[CCSD(T)//ωB97X-D3(BJ)] gas-phase dissociative electron attachment e⁻ + HfCpH2 → HfH2 + Cp⁻ (remark: not checked against measurements): thermodynamic threshold energy at 0 K = 2.98 eV